Computed values

Q: What does PET-OMat-S (machine-learned potential) give for NiCo$_{2}$As$_{2}$Cl$_{2}$ (space group Cm, #8) ([010]–[001] shear strain: +2.25%)?
A: The elastic strain energy is 0.632 meV/atom and the shear component of the stress tensor is 0.514 GPa.

Q: What does DFT-PBE give for In2GaAl2Sb5 (space group Imm2) (+3% shear strain between [010] and [100])?
A: The elastic strain energy is 1.585 meV/atom and the shear component of the stress tensor is 0.517 GPa.

Q: What does PET-OMat-S (machine-learned potential) give for CNdRh3 (space group Pm-3m) (under biaxial strain of +0.75% in the (001) plane)?
A: The elastic strain energy is 1.167 meV/atom and the mean in-plane normal stress in the tension-positive convention is 1.603 GPa.

Task: estimate the PET-OMat-S (machine-learned potential) result for TiWO$_{5}$ (space group Pmn2$_{1}$, #31) (biaxial ε$_{∥}$ = -0.5%, (010) plane).
Answer: elastic strain energy 0.826 meV/atom and mean in-plane normal stress in the tension-positive convention -1.982 GPa

Q: What does PET-OMAD-S (machine-learned potential) give for SiGe$_{5}$N$_{8}$ (space group Pm, #6) (biaxial ε$_{∥}$ = +2%, (001) plane)?
A: The elastic strain energy is 10.31 meV/atom and the mean in-plane normal stress in the tension-positive convention is 6.704 GPa.

Q: What does PET-OMat-S (machine-learned potential) give for Al$_{3}$InN$_{4}$ (space group Pm$\bar{3}$m, #221) (under uniaxial strain of -3% in the [110] direction)?
A: The elastic strain energy is 11.94 meV/atom and the axial stress under uniaxial loading (tensile positive) is -13.48 GPa.

Q: What does SevenNet-0 (machine-learned potential) give for GdRu$_{2}$Ge$_{2}$ (space group I4/mmm, #139) ((001) plane strained biaxially by +1%, remaining dimensions unchanged)?
A: The elastic strain energy is 3.193 meV/atom and the mean in-plane normal stress in the tension-positive convention is 2.743 GPa.

Task: estimate the PET-OMat-S+D3(BJ) (machine-learned potential) result for Li$_{2}$La$_{2}$Ti$_{3}$O$_{10}$ (space group I4/mmm, #139) (biaxial ε$_{∥}$ = -0.75%, (110) plane).
Answer: elastic strain energy 0.920 meV/atom and mean in-plane normal stress in the tension-positive convention -1.661 GPa

Q: What does MACE-MPA-0 (machine-learned potential) give for fluorite-type CoSi2 (space group Fm-3m) (+1.5% uniaxial strain along [110])?
A: The elastic strain energy is 1.819 meV/atom and the axial stress under uniaxial loading (tensile positive) is 2.991 GPa.

Task: estimate the SevenNet-0 (machine-learned potential) result for AgCrSeTe (space group R3m, #160) (biaxial ε$_{∥}$ = -1.5%, (0001) plane).
Answer: elastic strain energy 2.566 meV/atom and mean in-plane normal stress in the tension-positive convention -1.161 GPa

Task: estimate the MACE-MPA-0+D3(BJ) (machine-learned potential) result for SnSiO4 (space group C2) (-2.4% biaxial strain in the (010) plane).
Answer: elastic strain energy 3.818 meV/atom and mean in-plane normal stress in the tension-positive convention -1.376 GPa

Q: What does PET-MAD-S 1.6 (machine-learned potential) give for monoclinic CoGe (space group C2/m) (+2.4% biaxial strain in the (001) plane, other dimensions held)?
A: The elastic strain energy is 15.53 meV/atom and the mean in-plane normal stress in the tension-positive convention is 7.493 GPa.

Q: What does PET-MAD-S 1.6 (machine-learned potential) give for SnSeN$_{2}$S (space group I$\bar{4}$m2, #119) (under uniaxial strain of +1% in the [110] direction)?
A: The elastic strain energy is 0.486 meV/atom and the axial stress under uniaxial loading (tensile positive) is 1.213 GPa.

Q: What does DFT-PBEsol give for Pb$_{2}$HfTiO$_{6}$ (space group Pmm2, #25) (biaxial ε$_{∥}$ = -0.5%, (100) plane)?
A: The elastic strain energy is 0.636 meV/atom and the mean in-plane normal stress in the tension-positive convention is -1.222 GPa.

Q: What does GFN1-xTB (tight binding) give for chlorargyrite (silver(I) chloride) (under uniaxial strain of +1.5% in the [001] direction)?
A: The elastic strain energy is 1.168 meV/atom and the axial stress under uniaxial loading (tensile positive) is 1.134 GPa.

Task: estimate the r2SCAN+rVV10 result for 1T-hafnium diselenide (space group P$\bar{3}$m1, #164) ([11$\bar{2}$0]–[0001] shear strain: +2.25%).
Answer: elastic strain energy 0.442 meV/atom and shear component of the stress tensor 0.261 GPa

Task: estimate the DFT-PBE result for HfGeSi2O8 (space group Pmmm) (+3.6% uniaxial strain along [100], other dimensions held) (remark: doubtful).
Answer: elastic strain energy 18.19 meV/atom

Task: estimate the vdW-DF2 result for a sheet of SnO2 (+2% uniaxial strain in its plane, at right angles to a shortest lattice vector).
Answer: elastic strain energy 3.708 meV/atom and uniaxial membrane stress (negative in compression) 1.845 N/m

Task: estimate the DFT-PBE result for wurtzite zinc sulphide (space group P6$_{3}$mc, #186) (biaxial ε$_{∥}$ = +2%, (0001) plane).
Answer: elastic strain energy 6.481 meV/atom and mean in-plane normal stress in the tension-positive convention 2.677 GPa

Task: estimate the GFN1-xTB (tight binding) result for Pb6OTe5 (space group C2/m) (-1.2% biaxial strain in the (001) plane).
Answer: elastic strain energy 4.284 meV/atom and mean in-plane normal stress in the tension-positive convention -2.112 GPa

Q: What does MACE-MPA-0 (machine-learned potential) give for Cd$_{3}$HgTe$_{4}$ (space group Cm, #8) (biaxial ε$_{∥}$ = -1%, (100) plane)?
A: The elastic strain energy is 1.499 meV/atom and the mean in-plane normal stress in the tension-positive convention is -0.658 GPa.

Q: What does EAM (force field) give for NiCu$_{2}$Al (space group Cmmm, #65) (biaxial ε$_{∥}$ = -3%, (010) plane) (remark: doubtful: it relaxed to a cell whose proportions differ from the given one's by over 8%)?
A: The elastic strain energy is 5.982 meV/atom and the mean in-plane normal stress in the tension-positive convention is -2.922 GPa.

Q: What does MACE-MPA-0+D3(BJ) (machine-learned potential) give for GaAlN$_{2}$ (space group P3m1, #156) (biaxial ε$_{∥}$ = +2.4%, (0001) plane)?
A: The elastic strain energy is 16.23 meV/atom and the mean in-plane normal stress in the tension-positive convention is 9.574 GPa.

Task: estimate the DFT-PBEsol result for InGaN$_{2}$ (space group Pmc2$_{1}$, #26) (uniaxial strain ∥ [010]: +1.5%, transverse dimensions constant).
Answer: elastic strain energy 2.365 meV/atom and axial stress under uniaxial loading (tensile positive) 3.988 GPa